Simulation summary

diamond cubic elemental silicon (No. 227), V_Si-As_Si, charge 0, spin 1/2, about Cs symmetry, nucleus: Si with 4 Si at 2.35 to 2.36 Å, 3.83 Å from the atom with the most spin, mean of 2 alike by DD-PBE0 on HSE06 geometries (remark: the isotropic part lacks core polarization) => isotropic ²⁹Si hyperfine parameter A_iso -26.5 MHz, ²⁹Si anisotropic HFCC A_aniso (A∥ = A_iso + 2A_aniso) -4.73 MHz
4H-carborundum, V_C-Si_C, 4H polytype, charge +1, spin 1/2, on the quasi-cubic site of C and the quasi-cubic site of C, about C1 symmetry, nucleus: Si with 3 C at 1.84 to 1.88 Å, with the most spin by HSE06 (remark: the isotropic part lacks core polarization) => isotropic ²⁹Si hyperfine parameter A_iso -122 MHz, ²⁹Si anisotropic HFCC A_aniso (A∥ = A_iso + 2A_aniso) -24.3 MHz
α-quartz SiO2 (P3221), C on Si's site next to Mg on Si's site, charge -1, spin 1/2, about C1 symmetry, nucleus: Si with 4 O at 1.60 to 1.66 Å, 1.66 Å from the atom with the most spin by DD-PBE0 on HSE06 geometries (remark: the isotropic part lacks core polarization) => isotropic ²⁹Si hyperfine parameter A_iso 40.2 MHz, ²⁹Si anisotropic HFCC A_aniso (A∥ = A_iso + 2A_aniso) -0.64 MHz
beta-trisilicon tetranitride (No. 176), Ti_Si, charge -1, spin 1/2, about Cs symmetry, nucleus: Si with 4 N at 1.73 to 1.74 Å, 4.58 Å from the atom with the most spin by HSE06 (remark: the isotropic part lacks core polarization) => isotropic ²⁹Si hyperfine parameter A_iso -6.39 MHz, ²⁹Si anisotropic HFCC A_aniso (A∥ = A_iso + 2A_aniso) -0.49 MHz
zinc-blende Si0.5Ge0.5, Si_i, an ordered alloy, charge +1, spin 1/2, about C1 symmetry, nucleus: Si with 5 Ge at 2.37 to 2.69 Å, 4.88 Å from the atom with the most spin by PBEsol on HSE06 geometries (remark: this charge is never the stable one; sensitive to the k-mesh; rough, as it's sensitive to the k-mesh; the isotropic part lacks core polarization) => isotropic ²⁹Si hyperfine parameter A_iso -10.1 MHz, ²⁹Si anisotropic HFCC A_aniso (A∥ = A_iso + 2A_aniso) -2.94 MHz